Simulation summary

When calcium substituting for aluminum next to zirconium substituting for aluminum (Ca_Al–Zr_Al) in wurtzite AlN (charge -1, spin 1/2, about Cs symmetry, nucleus: N with 3 Al at 1.88 Å and 1 Zr at 2.15 Å, 2.15 Å from the atom with the most spin) is calculated with HSE06, the a_iso(¹⁴N) is -1.40 MHz, the ¹⁴N dipolar HFCC A_dip (A∥ = A_iso + 2A_dip) is 1.86 MHz, the ¹⁴N nuclear quadrupole coupling constant is -0.79 MHz, the EFG asymmetry parameter η is 0.56, the atomic spin population (Voronoi partitioning) is 0.051 electrons and the site-projected net spin of p character (PAW sphere) is 0.011 electrons.